DFT results

Compound & Symmetry & Theory & Result \\
\hline
RbMnCl2F & P4/mmm & r2SCAN+U & unsigned quadrupole coupling constant (QCC) of Mn 47.3 MHz; position of the highest-frequency peak in the manganese NQR spectrum 14.2 MHz; electric field gradient V$_{zz}$ at Cl 8.68 ×10²¹ V/m²; electric field gradient asymmetry η at the chlorine nucleus 0.25; unsigned quadrupole coupling constant (QCC) of Cl 17.1 MHz; position of the highest-frequency peak in the chlorine NQR spectrum 8.66 MHz \\
Sc$_{4}$MgRu$_{3}$ intermetallic & P4/mmm, #123 & DFT-r2SCAN & unsigned quadrupole coupling constant (QCC) of Mg 0.300 MHz; position of the highest-frequency peak in the magnesium NQR spectrum 0.090 MHz \\
NaSr$_{2}$ intermetallic & I4/mmm, #139 & DFT-r2SCAN & unsigned quadrupole coupling constant (QCC) of Sr 0.935 MHz; position of the highest-frequency peak in the strontium NQR spectrum 0.156 MHz \\
Ca$_{2}$Ir$_{4}$Ge$_{3}$Sb & P$\bar{4}$m2, #115 & DFT-r2SCAN & unsigned quadrupole coupling constant (QCC) of Sb 180 MHz; position of the highest-frequency peak in the antimony NQR spectrum 54.1 MHz \\
sodium hexachloroniobate(V) & P2$_{1}$/c, #14 & r2SCAN+rVV10 & unsigned quadrupole coupling constant (QCC) of Nb 10.3 MHz; position of the highest-frequency peak in the niobium NQR spectrum 1.71 MHz \\
MnVO$_{3}$ (manganese vanadium oxide) & Cmcm, #63 & r2SCAN+U & unsigned quadrupole coupling constant (QCC) of V 9.72 MHz; position of the highest-frequency peak in the vanadium NQR spectrum 2.08 MHz \\
SrMnSbF & P4/nmm, #129 & DFT-r2SCAN & unsigned quadrupole coupling constant (QCC) of Mn 7.83 MHz; position of the highest-frequency peak in the manganese NQR spectrum 2.35 MHz; electric field gradient V$_{zz}$ at Sb -3.92 ×10²¹ V/m²; electric field gradient asymmetry η at the antimony nucleus 0.00; unsigned quadrupole coupling constant (QCC) of Sb 51.5 MHz; position of the highest-frequency peak in the antimony NQR spectrum 15.5 MHz \\
CaCuGa & C2/m & DFT-r2SCAN & unsigned quadrupole coupling constant (QCC) of Cu 13.8 MHz; position of the highest-frequency peak in the copper NQR spectrum 7.58 MHz; electric field gradient V$_{zz}$ at Ga 4.12 ×10²¹ V/m²; electric field gradient asymmetry η at the gallium nucleus 0.16; unsigned quadrupole coupling constant (QCC) of Ga 17.0 MHz; position of the highest-frequency peak in the gallium NQR spectrum 8.56 MHz \\
PbBiInCl$_{6}$ (lead bismuth indium chloride) & P$\bar{3}$1c, #163 & r2SCAN+rVV10 & unsigned quadrupole coupling constant (QCC) of Cl 15.6 MHz; position of the highest-frequency peak in the chlorine NQR spectrum 8.77 MHz \\
La$_{2}$Au$_{4}$InAl$_{3}$ intermetallic & P$\bar{4}$m2, #115 & DFT-r2SCAN & unsigned quadrupole coupling constant (QCC) of In 76.9 MHz; position of the highest-frequency peak in the indium NQR spectrum 12.8 MHz \\
Hf$_{3}$CoIrCuAl$_{3}$ & P$\bar{6}$, #174 & DFT-r2SCAN & unsigned quadrupole coupling constant (QCC) of Co 88.5 MHz; position of the highest-frequency peak in the cobalt NQR spectrum 19.0 MHz; electric field gradient V$_{zz}$ at Cu 4.06 ×10²¹ V/m²; electric field gradient asymmetry η at the copper nucleus 0.00; unsigned quadrupole coupling constant (QCC) of Cu 21.6 MHz; position of the highest-frequency peak in the copper NQR spectrum 10.8 MHz \\
Sc$_{3}$CuAu$_{2}$In$_{3}$ intermetallic & P$\bar{6}$2m, #189 & DFT-r2SCAN & unsigned quadrupole coupling constant (QCC) of Cu 18.0 MHz; position of the highest-frequency peak in the copper NQR spectrum 8.98 MHz; electric field gradient V$_{zz}$ at In 5.29 ×10²¹ V/m²; electric field gradient asymmetry η at the indium nucleus 0.93; unsigned quadrupole coupling constant (QCC) of In 98.7 MHz; position of the highest-frequency peak in the indium NQR spectrum 15.2 MHz \\